DFT results

Q: What does SevenNet-0+D3(BJ) (machine-learned potential) give for a neutral K vacancy in KTaO3 (Pm-3m) (35-atom cell, from the pure elements)?
A: The defect formation energy is 4.0 eV.

Task: estimate the rSCAN result for a neutral Si vacancy (site 3 of 6) in Ge2Si3 (Cm) (30-atom cell, Si-rich) (remark: doubtful: it includes the strain energy of another functional's geometry).
Answer: defect formation energy 4.0 eV

Task: estimate the SevenNet-0 (machine-learned potential) result for a neutral missing gallium atom (next to 8 Co and 6 Ga) in Co2 Ga3 Ir1 (P4/mmm) (24-atom cell, chemical potentials of the pure elements).
Answer: defect formation energy 1.7 eV

Q: What does DFT (r2SCAN) give for a neutral missing aluminum atom in Al1 Ir3 (Pm-3m) (32-atom supercell, Ir-rich conditions)?
A: The defect formation energy is 2.2 eV.

Q: What does DFT-PBE give for a neutral missing aluminum atom (site 3 of 4) in Al1 Ir1 (P3m1) (32-atom supercell at -3% equibiaxial strain parallel to (0001), Ir-rich growth conditions)?
A: The defect formation energy is 0.5 eV.

Task: estimate the DFT (LDA) result for a neutral missing titanium atom in titanium monosilicide (Cmmm) (32-atom supercell, Si-rich conditions) (remark: doubtful: it includes the strain energy of another functional's geometry).
Answer: defect formation energy 0.9 eV

Task: estimate the PET-MAD-S 1.6 (machine-learned potential) result for a neutral missing nitrogen atom (next to 2 Nb and 4 Ti) in C1 N2 Nb2 Ti1 (I4mm) (30-atom cell, chemical potentials of the pure elements).
Answer: defect formation energy 2.5 eV

Task: estimate the DFT-PBE result for a neutral N-on-C antisite in Hf4C3N (Pm-3m) (32-atom cell, from the pure elements).
Answer: defect formation energy -1.7 eV

Task: estimate the DFT-PBE result for a neutral molybdenum self-interstitial in ordered W0.5Mo0.5S1.75Te0.25 (Cm) (24-atom cell, chemical potentials of the pure elements) (remark: doubtful: it includes the strain energy of another functional's geometry).
Answer: defect formation energy 2.4 eV

Task: estimate the revPBE result for a neutral H interstitial in LaYH2O4 (Pm) (32-atom cell, from the pure elements) (remark: doubtful: it includes the strain energy of another functional's geometry).
Answer: defect formation energy 2.3 eV

Q: What does DFT-PBE give for a neutral missing germanium atom in magnesium metagermanate (R32) (40-atom cell, chemical potentials of the pure elements)?
A: The defect formation energy is 10.0 eV.

Task: estimate the DFT-PBE result for a neutral missing oxygen atom (site 2 of 2) in zinc tin trioxide (R32) (40-atom cell, chemical potentials of the pure elements) (remark: doubtful).
Answer: defect formation energy 3.1 eV

Q: What does DFT (LDA) give for a neutral missing oxygen atom (site 2 of 3) in silicon(IV) oxide (Imma) (36-atom supercell, O-rich conditions) (remark: doubtful: it includes the strain energy of another functional's geometry)?
A: The defect formation energy is 5.9 eV.

Task: estimate the MACE-MPA-0 (machine-learned potential) result for a neutral missing copper atom in vulcanite (cupric telluride) (32-atom supercell, Cu-rich conditions) (remark: doubtful: it includes the strain energy of another functional's geometry).
Answer: defect formation energy 0.2 eV

Q: What does PET-OMat-S+D3(BJ) (machine-learned potential) give for a neutral In-on-Sc antisite in Sc3InN4 (Pm-3m) (32-atom cell, from the pure elements)?
A: The defect formation energy is 4.5 eV.

Q: What does DFT (LDA) give for neutral interstitial lithium in tetradymite-type Bi2Se2Te (35-atom cell, chemical potentials of the pure elements) (remark: doubtful: it includes the strain energy of another functional's geometry)?
A: The defect formation energy is -1.4 eV.

Task: estimate the PET-OMAD-S (machine-learned potential) result for a neutral S vacancy (site 1 of 2) in Pb5S4Se (C2/m) (30-atom cell, from the pure elements).
Answer: defect formation energy 2.1 eV

Q: What does DFT-PBEsol give for a neutral missing europium atom in europium hexaboride (Pm-3m) (28-atom supercell, Eu-rich conditions)?
A: The defect formation energy is 5.5 eV.

Task: estimate the DFT (r2SCAN) result for a neutral missing silicon atom (site 2 of 2) in ordered Sn0.25Ge0.25Si0.5O2 (Pm) (48-atom cell, chemical potentials of the pure elements).
Answer: defect formation energy 14.3 eV

Task: estimate the DFT (r2SCAN) result for a neutral missing silicon atom (next to 4 Co, 2 Ni and 2 Si) in Co1 Ni1 Si2 (Pmc2_1) (32-atom cell, chemical potentials of the pure elements) (remark: doubtful: it includes the strain energy of another functional's geometry).
Answer: defect formation energy 3.1 eV

Q: What does DFT (r2SCAN) give for a neutral missing nitrogen atom (site 1 of 5) in C1 Hf5 N5 Ta1 (P3m1) (36-atom cell, chemical potentials of the pure elements) (remark: doubtful)?
A: The defect formation energy is 2.0 eV.

Task: estimate the MACE-MPA-0 (machine-learned potential) result for a neutral missing oxygen atom (site 2 of 3) in theta-aluminum(III) oxide (30-atom supercell, O-rich conditions).
Answer: defect formation energy 7.1 eV

Task: estimate the SCAN result for a neutral missing molybdenum atom (12-fold site) in As4 Mo5 (I4/m) (27-atom supercell, Mo-rich conditions) (remark: doubtful: it includes the strain energy of another functional's geometry).
Answer: defect formation energy 2.5 eV

Q: What does r²SCAN+D3(BJ) give for a neutral sulfur self-interstitial in Nb1 S4 Sn1 (P3m1) (24-atom cell, chemical potentials of the pure elements)?
A: The defect formation energy is 1.0 eV.

Q: What does SevenNet-0 (machine-learned potential) give for a neutral missing selenium atom in ordered SnS0.5Se0.5 (Pmn2_1) (32-atom cell, chemical potentials of the pure elements) (remark: doubtful: it includes the strain energy of another functional's geometry)?
A: The defect formation energy is 1.8 eV.

Task: estimate the DFT (LDA) result for neutral interstitial boron in C15 ZrZn2 (Fd-3m) (24-atom supercell, Zr-rich conditions) (remark: doubtful: it includes the strain energy of another functional's geometry).
Answer: defect formation energy 0.9 eV

Q: What does DFT (LDA) give for neutral interstitial copper in ordered Ge0.9Si0.1 (R3m) (40-atom supercell, Si-rich conditions) (remark: doubtful: it includes the strain energy of another functional's geometry)?
A: The defect formation energy is 1.4 eV.

Q: What does SevenNet-0 (machine-learned potential) give for a neutral arsenic-on-antimony antisite defect in ordered RbCaAs0.5Sb0.5 (P4mm) (+1.5% biaxial (001) strain, 24-atom supercell, elemental reference states)?
A: The defect formation energy is -0.1 eV.

Q: What does MACE-MPA-0 (machine-learned potential) give for a neutral missing titanium atom in ordered Hf0.5Ti0.5C (R-3m) (28-atom cell, chemical potentials of the pure elements)?
A: The defect formation energy is 7.8 eV.

Task: estimate the DFT-PBE result for a neutral missing tin atom in anatase-type tin(IV) oxide (30-atom supercell, O-rich conditions).
Answer: defect formation energy 6.8 eV

Task: estimate the DFT (LDA) result for a neutral missing lanthanum atom (5-fold site) in a sheet of ordered LaCI0.5Br0.5 (24-atom cell, chemical potentials of the pure elements) (remark: doubtful: it includes the strain energy of another functional's geometry).
Answer: defect formation energy 5.0 eV

Task: estimate the DFT (LDA) result for a neutral silicon-on-cobalt antisite defect (6-fold site) in Co7 Si6 Zr4 (Im-3m) (34-atom cell, chemical potentials of the pure elements) (remark: doubtful: it includes the strain energy of another functional's geometry).
Answer: defect formation energy 2.6 eV